Calculated properties

hybrid DFT (HSE06) predicts that the Ga_{Ge} defect in Cl4 Cs2 F2 Ge1 (I4/mmm) (1 in 4) (remark: doubtful: it includes the strain energy of another functional's geometry) has a substitution energy of 1.57 eV.

hybrid DFT (HSE06) gives the (110) surface of Ba4Bi2S (C2/m) (8.9 Å film) a calculated smallest direct gap of 1.115 eV.

DFT (r2SCAN) gives a neutral Se-on-Hf antisite in HfPtSe2Te2 (P-3m1) (24-atom cell) (remark: doubtful) a density of states within about 0.4 eV of the Fermi level of 0.201 states/eV per atom.

rMGGAC predicts that the S_{O} defect (site 2 of 2) in chromium(IV) oxide (Pnma) (12.5% S) (remark: doubtful: the k-mesh, or the interpolation on it, may be too coarse) has a net spin moment of the cell of 8.503 μB.

DFT (PBEsol) predicts that Pd2PtAgO6 (Cmmm) has a density of states within about 0.4 eV of the Fermi level of 0.362 states/eV per atom and an energy of mixing from Pt3AgO6 and Pd3AgO6 in the Cmmm structure of 5.854 meV/atom.

DFT (r2SCAN) gives Ba3Mg4Zn2Sb6 (P31m) a hole mass (harmonic mean over directions) of 0.211 m_e and an energy of mixing from BaZn2Sb2 and BaMg2Sb2 in the P-3m1 structure of 8.131 meV/atom.

SevenNet-l3i5 (machine-learned potential) gives the Auᵢ⁰ defect in Au1 Na1 Pb1 Se2 (P1̄) (30-atom cell, from the pure elements) a defect formation energy of 0.66 eV.

OFR2 predicts that As substituting for Si in WSi (P4/nmm) (1 in 16) (remark: doubtful: it includes the strain energy of another functional's geometry) has a substitution energy of 0.73 eV.

DFT (PBEsol) gives Mo8 Ta1 Ti3 (001) (Immm) (9.5 Å film) a work function of 4.24 eV.

rVV10 predicts that the P_{S} defect (site 2 of 6) in As3 S6 Sc1 (P2₁/m) (1 in 24) has a substitution energy of 1.45 eV.

MACE-MPA-0 (machine-learned potential) gives Ba2 La4 O9 Sr1 (R3) a shear modulus (Hill average) of 28.82 GPa, a Young's modulus (Hill average) of 77.76 GPa, an elastic constant C11 of 140.7 GPa, an elastic constant C12 of 75.58 GPa, an elastic constant C13 of 47.36 GPa and an elastic constant C33 of 152.2 GPa.

hybrid DFT (HSE06) predicts that L12 Fe₃Ga (311) (4.3 Å film) has a density of states within about 0.2 eV of the Fermi level of 0.274 states/eV per atom, a spin polarisation near the Fermi level of -21.05 % and a largest spin moment on one atom of 3.183 μB.

hybrid DFT (HSE06) predicts that the (11-20) surface of AgCu3Ni2Sn2 (R-3m) (10.7 Å film) has a calculated band gap of 0.00 eV.

DFT (r2SCAN) predicts that the B_{Pd}⁰ defect (13-fold site) in B2 Ca1 Pd8 Y1 (P3̄1m) (36-atom cell) has a largest shift of a host atom of 0.812 Å.

DFT (r2SCAN) predicts that the Si_{Ga} defect in Cr3 Ga1 N1 (R3̄m) (1 in 7) has a density of states within about 0.4 eV of the Fermi level of 0.910 states/eV per atom.

mBJ gives the Mn_{Ta} defect in fergusonite yttrium orthotantalate (C2/c) (1 in 4) a net spin moment of the cell of 2 μB and a largest spin moment on one atom of 1.437 μB.